Computed values

Stillinger-Weber (force field) run on ordered Cd0.5Zn0.5S (space group #115), +0.8% uniaxial strain along [001] finished: energy relative to the unstrained cell = 0.336 meV/atom, uniaxial stress, positive in tension = 0.610 GPa
LDA+U run on AgAl2CuO4 (space group #187), -3.6% biaxial strain in the (0001) plane finished: energy relative to the unstrained cell = 34.92 meV/atom, mean in-plane stress, positive in tension = -16.56 GPa
r²SCAN run on InAl2BN4 (space group P-42m), +2% biaxial strain in the (001) plane finished: energy relative to the unstrained cell = 8.174 meV/atom, mean in-plane stress, positive in tension = 6.396 GPa
PET-OMat-S (machine-learned potential) run on wurtzite beryllium selenide (space group #186), +3% shear strain between [1-100] and [11-20] finished: energy relative to the unstrained cell = 2.656 meV/atom, shear stress = 1.628 GPa
PBEsol run on wurtzite GaN (space group P63mc), +1% biaxial strain in the (10-10) plane finished: energy relative to the unstrained cell = 2.708 meV/atom, mean in-plane stress, positive in tension = 3.757 GPa
MACE-MPA-0 (machine-learned potential) run on Ag2BGaSSe3 (space group #1), +2% biaxial strain in the (001) plane finished: energy relative to the unstrained cell = 2.717 meV/atom, mean in-plane stress, positive in tension = 0.992 GPa
GFN1-xTB (tight binding) run on Al2GaP3 (space group #44), +2% biaxial strain in the (001) plane finished: energy relative to the unstrained cell = 5.349 meV/atom, mean in-plane stress, positive in tension = 1.930 GPa
r²SCAN+rVV10 run on AlSnTe3 (space group #162), -1% biaxial strain in the (0001) plane finished: energy relative to the unstrained cell = 2.278 meV/atom, mean in-plane stress, positive in tension = -1.157 GPa